DFT results

Ag₂NdGe₂ in I4/mmm, tetragonal / DFT-r2SCAN / Nd-projected mean phonon frequency 92 cm-1 / Ag-projected mean phonon frequency 100 cm-1 / Ge-projected mean phonon frequency 160 cm-1
AgKTe in P6₃/mmc, hexagonal / r2SCAN+rVV10 / K-projected mean phonon frequency 111 cm-1 / Ag-projected mean phonon frequency 82 cm-1 / Te-projected mean phonon frequency 94 cm-1
MnPtF6 in R-3 / r2SCAN+U / Mn-projected mean phonon frequency 204 cm-1 / Pt-projected mean phonon frequency 193 cm-1 / F-projected mean phonon frequency 317 cm-1
PdNiMgF₆ in P4₂nm, tetragonal / r2SCAN+U / Mg-projected mean phonon frequency 334 cm-1 / Ni-projected mean phonon frequency 232 cm-1 / Pd-projected mean phonon frequency 169 cm-1 / F-projected mean phonon frequency 302 cm-1
SnCu₃ in P6₃/mmc, hexagonal / DFT-r2SCAN / Cu-projected mean phonon frequency 135 cm-1 / Sn-projected mean phonon frequency 126 cm-1
ZnSrBaS₃ in Pnma, orthorhombic / r2SCAN+rVV10 / Ba-projected mean phonon frequency 91 cm-1 / Sr-projected mean phonon frequency 116 cm-1 / Zn-projected mean phonon frequency 149 cm-1 / S-projected mean phonon frequency 218 cm-1
hematite (ferric oxide) / r2SCAN+U / Fe-projected mean phonon frequency 249 cm-1 / O-projected mean phonon frequency 439 cm-1
cadmium chromium sulfide thiospinel / DFT-r2SCAN / Cd-projected mean phonon frequency 110 cm-1 / Cr-projected mean phonon frequency 235 cm-1 / S-projected mean phonon frequency 271 cm-1
ZnBa₂AsN in P2₁/m, monoclinic / r2SCAN+rVV10 / Ba-projected mean phonon frequency 90 cm-1 / Zn-projected mean phonon frequency 161 cm-1 / As-projected mean phonon frequency 130 cm-1 / N-projected mean phonon frequency 339 cm-1
VRbOF₃ in Pbam, orthorhombic / r2SCAN+U / Rb-projected mean phonon frequency 76 cm-1 / V-projected mean phonon frequency 353 cm-1 / O-projected mean phonon frequency 407 cm-1 / F-projected mean phonon frequency 291 cm-1
CdK₆F₈ in Fm3̄m, cubic / DFT-r2SCAN / K-projected mean phonon frequency 137 cm-1 / Cd-projected mean phonon frequency 132 cm-1 / F-projected mean phonon frequency 214 cm-1
Al₂Ca₃As₄ in C2/c, monoclinic / DFT-r2SCAN / Ca-projected mean phonon frequency 159 cm-1 / Al-projected mean phonon frequency 288 cm-1 / As-projected mean phonon frequency 151 cm-1
BaRu4Sb12 in Im-3 / DFT-r2SCAN / Ba-projected mean phonon frequency 84 cm-1 / Ru-projected mean phonon frequency 175 cm-1 / Sb-projected mean phonon frequency 130 cm-1
Ga₅P₃Te₂S in Pmm2, orthorhombic / DFT-r2SCAN / Ga-projected mean phonon frequency 173 cm-1 / P-projected mean phonon frequency 307 cm-1 / Te-projected mean phonon frequency 118 cm-1 / S-projected mean phonon frequency 226 cm-1
AuCs₃Si₄ in Pmmn, orthorhombic / DFT-r2SCAN / Cs-projected mean phonon frequency 52 cm-1 / Au-projected mean phonon frequency 75 cm-1 / Si-projected mean phonon frequency 252 cm-1
Pt₃ZnO₈ in R3̄m, rhombohedral / r2SCAN+rVV10 / Zn-projected mean phonon frequency 166 cm-1 / Pt-projected mean phonon frequency 196 cm-1 / O-projected mean phonon frequency 484 cm-1
CrNdOS₂ in C2/m, monoclinic / DFT-r2SCAN / Nd-projected mean phonon frequency 131 cm-1 / Cr-projected mean phonon frequency 238 cm-1 / O-projected mean phonon frequency 431 cm-1 / S-projected mean phonon frequency 255 cm-1
Sr(OH)Cl (strontium hydroxychloride) in P6₃mc, hexagonal / DFT-r2SCAN / Sr-projected mean phonon frequency 126 cm-1 / O-projected mean phonon frequency 353 cm-1 / H-projected mean phonon frequency 1600 cm-1 / Cl-projected mean phonon frequency 140 cm-1
LaAuIn in P-62m / DFT-r2SCAN / La-projected mean phonon frequency 97 cm-1 / Au-projected mean phonon frequency 73 cm-1 / In-projected mean phonon frequency 104 cm-1
In₄PdSr in Cmcm, orthorhombic / DFT-r2SCAN / Sr-projected mean phonon frequency 107 cm-1 / Pd-projected mean phonon frequency 118 cm-1 / In-projected mean phonon frequency 93 cm-1
LaAs₂ (lanthanum diarsenide) in P2₁/c, monoclinic / r2SCAN+rVV10 / La-projected mean phonon frequency 114 cm-1 / As-projected mean phonon frequency 150 cm-1
Co₂ZrSi₂ in I4/mmm, tetragonal / DFT-r2SCAN / Zr-projected mean phonon frequency 153 cm-1 / Co-projected mean phonon frequency 253 cm-1 / Si-projected mean phonon frequency 376 cm-1
CuBi₂F₁₂ in P1̄, triclinic / r2SCAN+rVV10 / Bi-projected mean phonon frequency 148 cm-1 / Cu-projected mean phonon frequency 216 cm-1 / F-projected mean phonon frequency 291 cm-1
MgCoPdO4 in Imma / r2SCAN+U / Mg-projected mean phonon frequency 326 cm-1 / Co-projected mean phonon frequency 219 cm-1 / Pd-projected mean phonon frequency 267 cm-1 / O-projected mean phonon frequency 453 cm-1
Na6ZnSn2 in C2/m / DFT-r2SCAN / Na-projected mean phonon frequency 124 cm-1 / Zn-projected mean phonon frequency 112 cm-1 / Sn-projected mean phonon frequency 83 cm-1
Fe₄Sr₂Ba₂O₁₁ in Cmmm, orthorhombic / r2SCAN+U / Ba-projected mean phonon frequency 118 cm-1 / Sr-projected mean phonon frequency 141 cm-1 / Fe-projected mean phonon frequency 261 cm-1 / O-projected mean phonon frequency 345 cm-1
Ir₂Bi₄O₁₁ in P1̄, triclinic / DFT-r2SCAN / arithmetic mean of the phonon frequencies 310 cm-1 / Debye characteristic temperature from the first moment of the phonon spectrum 595 K / largest phonon band gap 48 cm-1 / vibrational zero-point energy 57.7 meV per atom / constant-volume specific heat (Cv, 298 K) 0.244 J/(g K)
CoMnTiSi in F4̄3m, cubic / DFT-r2SCAN / Ti-projected mean phonon frequency 289 cm-1 / Mn-projected mean phonon frequency 280 cm-1 / Co-projected mean phonon frequency 244 cm-1 / Si-projected mean phonon frequency 332 cm-1
Ba₂SiS₄ (barium thiosilicate) in Pnma, orthorhombic / r2SCAN+rVV10 / Ba-projected mean phonon frequency 78 cm-1 / Si-projected mean phonon frequency 405 cm-1 / S-projected mean phonon frequency 221 cm-1
AlMg₂AgS₄ in I4̄2m, tetragonal / DFT-r2SCAN / Ag-projected mean phonon frequency 68 cm-1 / Mg-projected mean phonon frequency 256 cm-1 / Al-projected mean phonon frequency 334 cm-1 / S-projected mean phonon frequency 251 cm-1
NaBC₄O₈ (sodium bis(oxalato)borate) in Cmcm, orthorhombic / DFT-r2SCAN / Na-projected mean phonon frequency 143 cm-1 / B-projected mean phonon frequency 866 cm-1 / C-projected mean phonon frequency 977 cm-1 / O-projected mean phonon frequency 553 cm-1
D03 WTa₃ / DFT-r2SCAN / Ta-projected mean phonon frequency 133 cm-1 / W-projected mean phonon frequency 130 cm-1